DFT results

Formula, Symmetry, System, Functional, Remark, Result
rhombohedral GeBi2S4, R-3m, "freestanding sheet, 1-layer", rVV10, -, hole effective mass m_h* harmonically averaged over directions 0.991 m₀
monoclinic NaMg2AlSeS3, Cm, -, GGA-PBEsol, doubtful, hole effective mass m_h* harmonically averaged over directions 1.588 m₀
rhombohedral Cd3Zn2S2Se3, R3m, -, GGA-PBEsol, -, hole effective mass m_h* harmonically averaged over directions 0.239 m₀
tetragonal Ba8Sb3AsH4, I4mm, -, GGA-PBEsol, -, hole effective mass m_h* harmonically averaged over directions 0.284 m₀; mixing energy relative to Ba2SbH and Ba2AsH in the P4/nmm structure 5.286 meV per atom
monoclinic Ba2PbZr3O9, C2, -, TASK, doubtful, hole effective mass m_h* harmonically averaged over directions 1.484 m₀
trigonal MgMn2O8, P-3m1, "freestanding sheet, layer count 2", LDA+U, doubtful, hole effective mass m_h* harmonically averaged over directions 2.146 m₀
orthorhombic CdZn2Te3, Imm2, -, GGA-PBEsol, -, hole effective mass m_h* harmonically averaged over directions 0.183 m₀; G_VRH 20.09 GPa; isotropic Young's modulus in the Voigt–Reuss–Hill (VRH) scheme 52.74 GPa; ν_VRH 0.313; longitudinal wave speed c_L in a polycrystal 3.564 km/s
KLi2ScSb2, C2/m, -, MS1, -, hole effective mass m_h* harmonically averaged over directions 0.378 m₀
monoclinic HfZrCl8, P2, -, LDA, doubtful, hole effective mass m_h* harmonically averaged over directions 1.817 m₀
monoclinic Ga2TeSe, C2/m, -, LDA, -, hole effective mass m_h* harmonically averaged over directions 0.201 m₀
orthorhombic Hf4ZrSnN8, Amm2, -, mBJ, -, hole effective mass m_h* harmonically averaged over directions 0.656 m₀
cubic CsRbCa2H6, Fm-3m, -, LDA, -, hole effective mass m_h* harmonically averaged over directions 0.842 m₀; G_VRH 22.20 GPa; isotropic Young's modulus in the Voigt–Reuss–Hill (VRH) scheme 52.95 GPa; maximum zone-centre phonon frequency ω_max of the modelled cell 1334 cm-1; mixing energy relative to RbCaH3 and CsCaH3 in the Pm-3m structure 0.614 meV per atom; ν_VRH 0.193
tetragonal CsO4I, I4_1/amd, -, r²SCAN, -, hole effective mass m_h* harmonically averaged over directions 4.313 m₀
monoclinic InGa3P3As, Pm, -, GGA-PBEsol, -, hole effective mass m_h* harmonically averaged over directions 0.182 m₀; G_VRH 43.34 GPa; isotropic Young's modulus in the Voigt–Reuss–Hill (VRH) scheme 109.1 GPa; ν_VRH 0.259; Vickers hardness (empirical model) 6.544 GPa; longitudinal wave speed c_L in a polycrystal 5.351 km/s
Sr6SeTe5, C2/m, -, r2SCAN+SOC, -, hole effective mass m_h* harmonically averaged over directions 0.363 m₀
tetragonal lutetium tantalate, I4_1/a, -, r²SCAN, -, hole effective mass m_h* harmonically averaged over directions 2.018 m₀; median optical transition energy 9.269 eV
monoclinic In2Al5GaB2P10, Cm, -, GGA-PBEsol, doubtful: the gap is so narrow that the bands may be inverted, hole effective mass m_h* harmonically averaged over directions 0.300 m₀
Re2STe3, P-1, "sheet, 2 layers", rVV10, -, hole effective mass m_h* harmonically averaged over directions 1.702 m₀
Cs2Mg2Zn6As5P, Fmm2, -, mBJ, -, hole effective mass m_h* harmonically averaged over directions 0.401 m₀
monoclinic Ge2BiSb3Te8, Pm, -, rev-vdW-DF2, doubtful: the gap is so narrow that the bands may be inverted, hole effective mass m_h* harmonically averaged over directions 0.056 m₀
Pb2CdSe2Te, P-3m1, -, LAK, -, hole effective mass m_h* harmonically averaged over directions 0.502 m₀
orthorhombic Sb4SiSe4S4, Imm2, -, PBEsol+D3, doubtful, hole effective mass m_h* harmonically averaged over directions 0.524 m₀
Mg6Se2STe3, P31m, -, revTPSS, doubtful, hole effective mass m_h* harmonically averaged over directions 0.506 m₀
monoclinic Bi4Se7S, Cm, -, r2SCAN+D3(BJ), -, hole effective mass m_h* harmonically averaged over directions 0.258 m₀; mixing energy relative to BiSe2 and BiS2 in the C2/m structure 2.609 meV per atom
K2CeAg2S4, C2/m, -, r²SCAN, doubtful, hole effective mass m_h* harmonically averaged over directions 1.147 m₀
tetragonal Ag2GaBS4, I-4, -, r2SCAN+rVV10, -, hole effective mass m_h* harmonically averaged over directions 0.826 m₀
monoclinic Cs3Bi3S3Te2Se, Cm, -, HSE, doubtful, hole effective mass m_h* harmonically averaged over directions 0.994 m₀
rhombohedral MgZn3Ge2O8, R-3m, -, HSE, -, hole effective mass m_h* harmonically averaged over directions 1.177 m₀
monoclinic SnSi2N4, P2_1/m, -, TPSS, -, hole effective mass m_h* harmonically averaged over directions 1.293 m₀
tetragonal YGe2TaO8, I-4m2, -, GGA-PBEsol, -, hole effective mass m_h* harmonically averaged over directions 2.581 m₀; G_VRH 84.40 GPa; isotropic Young's modulus in the Voigt–Reuss–Hill (VRH) scheme 221.9 GPa; elastic stiffness constant C11 356.4 GPa; elastic stiffness constant C12 68.80 GPa; elastic stiffness constant C13 130.9 GPa
trigonal La2PbI2, P-3m1, -, r2SCAN+rVV10, -, hole effective mass m_h* harmonically averaged over directions 0.692 m₀
TlAsS2, P-1, "sheet, 2 layers", SG4, -, hole effective mass m_h* harmonically averaged over directions 0.821 m₀